DFT results

- Co$_2$AgCu (R$\bar{3}$m): PET-OMat-S (machine-learned potential) Hill shear modulus 53.85 GPa, Young's modulus E in the Hill approximation 143.6 GPa, single-crystal elastic constant C11 253.2 GPa, single-crystal elastic constant C12 125.9 GPa, single-crystal elastic constant C13 76.76 GPa, single-crystal elastic constant C33 234.1 GPa
- CsRbNa$_2$Se$_2$ (P4mm), neutral point defect Na$_{\mathrm{Rb}}$, 24-site supercell, all Δμ = 0 relative to the elemental phases: PET-OMat-S (machine-learned potential) E$_f$ 0.56 eV
- Ta$_7$Cr$_6$, slab cut parallel to the (10$\bar{1}$1) plane, thickness t ≈ 8 Å: r²SCAN DOS within ~0.2 eV of E$_F$ 1.058 states/eV per atom
- V$_7$Mo$_2$(100) surface (C2/m), 13.5-Å-thick slab: PET-OMAD-S (machine-learned potential) surface energy 3.01 J/m2
- Mg$_3$Y$_2$Au$_4$(10$\bar{1}$0) surface (P$\bar{3}$m1), 4.1-Å-thick slab: r²SCAN work function Φ 3.10 eV
- Hf$_2$TaSe$_3$Te$_3$ (P3m1), neutral point defect V$_{\mathrm{Hf}}$ (next to 6 Te), 36-atom supercell: HSE06+D3(BJ) DOS within ~0.4 eV of E$_F$ 0.367 states/eV per atom
- beta-molybdenum digermanide (I4/mmm), point defect Mn$_{\mathrm{Mo}}$, 1 of 9 replaced: r²SCAN a-axis lattice constant 3.318 angstrom, unit-cell edge length c 8.208 angstrom, average of the 10 shortest interatomic distances from the doping site 2.712 angstrom, change in cell volume per atom 0.150 %
- Fe$_7$Ga$_3$ (C2/m): LDA DOS within ~0.2 eV of E$_F$ 0.543 states/eV per atom, spin polarisation in the vicinity of the Fermi level -42.74 %, largest on-site spin moment 2.423 Bohr magnetons
- Hf$_4$SbAs$_2$P(11$\bar{2}$0) surface (P$\bar{6}$m2), 5.6-Å-thick slab: HSE work function Φ 4.14 eV
- ScSeS(100) surface (P$\bar{1}$), 7.4-Å-thick slab: HSE12 VBM depth below vacuum 5.12 eV
- ZnAl$_2$O$_4$ (zinc aluminate) (Cmcm): rigid-ion Morse (force field) bulk modulus K 234 GPa [experimental value: ZnAl2O4 (gahnite, Fd-3m): bulk modulus = 204 GPa (isothermal, third-order Birch-Murnaghan, K' = 4.9, multi-anvil XRD)]
- NpTe (neptunium monotelluride) (Fm$\bar{3}$m), (110) surface, 8.6-Å-thick slab: r²SCAN work function Φ 3.23 eV
- Hf$_2$TiAl$_3$ (P6$_3$/mmc): GGA-PBEsol cell volume per atom 17.6 A^3/atom
- RuNi3Si8 (Fmmm), As substituting for Si, 1 in 16: HSE (remark: doubtful: it includes the strain energy of another functional's geometry) substitutional energy 0.77 eV
- W$_2$Mo$_2$S$_3$Te$_5$ (P3m1), point defect Nb$_{\mathrm{W}}$ (next to 6 Te), x_Nb = 25%: BEEF-vdW (remark: doubtful: the moment doesn't fit the electron count, so bands are partly filled on this k-mesh) net spin magnetic moment per cell 0.712 Bohr magnetons, largest on-site spin moment 0.327 Bohr magnetons
- RuNi$_2$Al$_3$ (P$\bar{3}$m1), neutral point defect V$_{\mathrm{Ni}}$, 36-site supercell, all Δμ = 0 relative to the elemental phases: LDA (remark: doubtful: it includes the strain energy of another functional's geometry) E$_f$ 1.34 eV